With DD-r²SCAN, we obtain for a Va_As-Si_As pair in gallium arsenide (net spin 1 μB at charge +1 and 0 μB at charge 0) (remark: one charge is never the lowest (negative U); one vibration describes it poorly; from an extrapolated curve; such barriers missed their lab check, and real ones can be far lower) a classical hole-capture energy barrier from the crossing of the configuration-coordinate curves, initial charge 0 of 0.14 eV and a Marcus barrier for hole capture in charge state 0 of 0.10 eV.

Calculations on C on O's site in MgZnO2 in Pmc21 (an ordered alloy, on the 2a site with 2 Mg + 2 Zn neighbours at a mean 1.98 Å) with r²SCAN with HSE06 band edges yield a zero-phonon line for electron capture in charge state +1 of 2.01 eV, a lattice relaxation energy for electron capture by the +1 charge state of 0.77 eV, a mean phonon energy ħω for electron capture at q = +1 of 55 meV, a lower bound on the HR factor for electron capture at charge +1 of 14.0, a classical barrier height Eb for radiationless electron capture at defect charge +1 of 0.50 eV and a free-to-bound emission linewidth at 300 K (electron capture in charge state +1) of 0.55 eV.